First-principles data

1. Ni4GeB [C2/c], temperature: 1120, phases: both: r2SCAN meta-GGA volume of the crystal at 1120 K, by ab initio dynamics 10.76 Å³ per atom